Simulation summary

Crystal; Case; Functional; Remark; Result
added fluorine atom in amorphous Ru50Ta50; one simulated sample, most stable site, local environment of Ta at 2.12, 2.17, 2.21 and 2.23 Å, neglecting zero-point motion; DFT (r2SCAN); "not checked against measurements; a learned potential made the glass"; ΔE_sol per atom from F2(g) at the lowest-energy site -2.07 eV
added oxygen atom in amorphous Ru70Ta30; in one cell, at the most stable site, with nearby atoms Ta 2.10, Ta 2.16, Ta 2.16, Ta 2.18, Ru 2.28 Å away, without zero-point energy; DFT (r2SCAN); "not checked against measurements; a most stable site has a host atom moved to another place, and a lower one may have been missed; a learned potential made the glass"; ΔE_sol per atom from triplet O2(g) at the lowest-energy site -2.84 eV
added fluorine atom in amorphous Ta2N; 1 cell, minimum-energy site, neighbor distances d(Ta) = 2.14, 2.16, 2.21 Å, excl. ZPE; PBEsol on rescaled r²SCAN geometries; "not checked against measurements; a cell of the glass isn't fully settled; a most stable site has a host atom moved to another place, and a lower one may have been missed; a learned potential made the glass"; ΔE_sol per atom from F2(g) at the lowest-energy site -4.18 eV
added oxygen atom in amorphous W2N; one simulated sample, most stable site, local environment of W at 2.05, 2.10, 2.11 and 2.17 Å, neglecting zero-point motion; DFT (r2SCAN); "not checked against measurements; a cell of the glass isn't fully settled; a learned potential made the glass"; ΔE_sol per atom from triplet O2(g) at the lowest-energy site -3.50 eV
added hydrogen atom in amorphous TiSi; one simulated sample, most stable site, local environment of Ti at 1.86, 1.89, 1.92 and 1.93 Å, neglecting zero-point motion; PBEsol on rescaled r²SCAN geometries; "not checked against measurements; a learned potential made the glass"; ΔE_sol per atom from H2(g) at the lowest-energy site -0.65 eV
added oxygen atom in amorphous W4N; averaged over supercells, no ZPE correction; PBEsol on rescaled r²SCAN geometries; "not checked against measurements; the glass itself settled at a site, which makes this unsure; a most stable site has a host atom moved to another place, and a lower one may have been missed; a learned potential made the glass"; ΔE_sol per atom from triplet O2(g) at the lowest-energy site -2.83 eV
added fluorine atom in amorphous Mo2C; 1 cell, minimum-energy site, neighbor distances d(Mo) = 2.15, 2.16, 2.37 Å, excl. ZPE; DFT (r2SCAN); "not checked against measurements; a site's energy may be too low, if the glass itself settled; a most stable site has a host atom moved to another place, and a lower one may have been missed; a learned potential made the glass"; ΔE_sol per atom from F2(g) at the lowest-energy site -2.35 eV
added hydrogen atom in amorphous Mo2C; one simulated sample, most stable site, local environment of Mo at 1.88, 2.01, 2.11 and 2.12 Å, neglecting zero-point motion; RPBE on rescaled r²SCAN geometries; "not checked against measurements; a learned potential made the glass"; ΔE_sol per atom from H2(g) at the lowest-energy site 0.03 eV